When a neutral O vacancy (next to 1 Ga and 3 In) in ScInGa2O6 in P3m1 (30-atom cell) is calculated with GGA-PBEsol, the avg. 1NN radial relaxation around the defect (+ outward, − inward) is -0.031 angstrom and the maximum host-atom displacement is 0.226 angstrom.